Calculations on the gas-phase ligand exchange WBr5 + SiH3N(CH3)2 → W(N(CH3)2)Br4 + SiH3Br with ωB97M-V//ωB97X-D3(BJ) (ωB97X-V for some structures) (remark: not checked against measurements; strong spin-orbit coupling is left out) yield a Δ‡H at 298 K (doublet PES, referenced to separated reactants) of 1.1 kJ mol⁻¹.

With G0W0@ωB97X-D3(BJ)//ωB97X-D3(BJ), we obtain for gaseous SiF2BrI (name: bromodifluoroiodosilane) a BE of occupied level 1 (levels counted from the highest, degeneracies grouped) of 10.7 eV, a BE of occupied level 2 (levels counted from the highest, degeneracies grouped) of 11.9 eV, a BE of occupied level 3 (levels counted from the highest, degeneracies grouped) of 11.9 eV, a BE of occupied level 4 (levels counted from the highest, degeneracies grouped) of 12.8 eV, a BE of occupied level 5 (levels counted from the highest, degeneracies grouped) of 14.8 eV and a BE of occupied level 6 (levels counted from the highest, degeneracies grouped) of 16.1 eV.

With DD-r2SCAN, we obtain for a Sb–Al defect pair (Sb_Ge–Al_Ge) in diamond-cubic Ge (space group Fd3̄m) (in its lowest form at each charge) a lowest eigenvalue of the elastic dipole tensor in charge state 0 (positive for lattice expansion) of 5.9 eV, a middle principal value of the elastic dipole tensor Pij at q = 0 (positive = expands the crystal) of 6.5 eV and a largest principal value of the elastic dipole tensor in charge state 0 (positive for lattice expansion) of 6.5 eV.

Calculations on the reaction Zr-O + H2S → Zr-SH + H-O of one molecule with one Zr-O bond in ZrO₂ (amorphous) (at one 2.18 Å bond picked as typical, with the attacked Zr bonded to 7 O, and the leaving O to 3 Zr at angles of 102° and 103° to the bond) with PBE0-D3(BJ) on r2SCAN+rVV10 geometries (remark: the same calculation in r2SCAN+rVV10 missed its lab check on reaction energies; a learned potential made the glass; other bonds change too; the search is unsure in glasses with a metal; the attacked bond doesn't fully break) yield a reaction energy relative to the gas-phase molecule and the pristine glass (negative = exothermic) of 1.61 eV.

With PBEsol on HSE06 geometries, we obtain for a F–W defect pair (Fᵢ–W_In) in InGaZnO₄ (space group P2/m) (Ga and Zn ordered in rows, charge +1, spin 1/2, on the In site with 6 O at a mean 2.19 Å, about Cs symmetry, nucleus: O with 1 W at 2.02 Å, 1 Zn at 2.08 Å and 2 In at 2.23 to 2.24 Å, 2.02 Å from the atom with the most spin, mean of 2 alike) (remark: sensitive to the k-mesh) a ¹⁷O A_iso of -14.0 MHz, an anisotropic part b of the ¹⁷O hyperfine interaction (A∥ = a_iso + 2b) of -4.53 MHz, an oxygen-17 quadrupole coupling constant (QCC) of 1.25 MHz and a spin-up minus spin-down electron count in the atom's Voronoi cell of 0.049 electrons.

Calculations on helium trapped by the ruthenium vacancy in RuO₂ (space group P4₂/mnm) (He next to 6 O, including the vacancy's formation, He taken from He gas, removed Ru referred to the pure element) with r2SCAN+rVV10 on rescaled r2SCAN geometries (remark: not checked against measurements; run without spin, though r2SCAN would give the crystal moments) yield a dissolution energy neglecting zero-point vibrations of 4.57 eV and a solution energy E_sol with r²SCAN ZPE of 4.65 eV.

With ωB97M-V/SMD//B3LYP-D4, we obtain for the reaction of HCl with Al(OH)₂(H₂O)–PH₂ (model compound for AlP) that cleaves the Al–P linkage in aqueous solution (3 further explicit waters, etchant at 1 mol/L, its parts already together, a path on which the metal first binds the new group) (remark: this method missed its lab check; includes the metal's uptake of water; the metal may hold too few waters) an Eel(reactant complex) − Eel(separated reactants) of -83.0 kJ mol⁻¹, an electronic energy of TS1 (Al–Cl bond formation) relative to the isolated reactants of -69.3 kJ mol⁻¹, an electronic energy ΔE of intermediate 1 (bond unbroken, new ligand other than H₂O on the metal centre) with respect to the free reactants of -79.6 kJ mol⁻¹, a relative electronic energy of TS2 (H transfer, separated reactants as zero) of -36.5 kJ mol⁻¹, an Eel(INT2) − Eel(separated reactants) with the bond intact and a new non-H2O ligand on the metal of -127.1 kJ mol⁻¹ and a ΔE(TS3, Al–P cleavage) relative to isolated reactants of -128.5 kJ mol⁻¹.

Calculations on Si2N2O (space group Cmc21) (sinoite structure, axes c < b < a, in tension along [001], other stresses relaxed) with PBEsol (remark: the same calculation in r2SCAN missed its lab check) yield an ideal strength in tension (first peak of the true stress vs. strain curve) of 46.6 GPa.